First-principles data

optB86b-vdW predicts that Ta2Te [P4/nmm] has a net magnetic moment μ of 0.00 μ_B/atom.

r2SCAN+D4 gives BiTeSe [C2/m] a volume of 33.3 Å³/atom.

r²SCAN predicts that the (001) facet of Y3Pd12Bi [P4/mmm, tetragonal] has a work function of 4.20 eV.

an optimally tuned hybrid (PBE-based) predicts that thortveitite-type Cd2As2O7 has a tuned SR EXX fraction of 28.8 % and a spatial spread of the Wannier orbital on which the hybrid functional is tuned of 0.84 Å².

G0W0 from r2SCAN predicts that pyrochlore Sc2Si2O7 (start: r²SCAN) has a G0W0-corrected r2SCAN minimum direct band gap of 6.83 eV and a difference between the direct and fundamental band gaps (G0W0 from r2SCAN) of 0.08 eV.

r²SCAN predicts that Pd6C [C2/c, monoclinic] has a formation energy from the elements of 0.04 eV per atom.

r²SCAN predicts that Ca2AlCrO5 [Ima2, orthorhombic] has a formation energy from the elements of -3.07 eV per atom.

r²SCAN gives Sr4Zr3O10 [Pbca, orthorhombic] a density ρ of 5.27 g cm⁻³, an energy above the lowest-energy combination of other phases of 5 meV atom⁻¹ and a cohesive energy per atom of 6.60 eV per atom.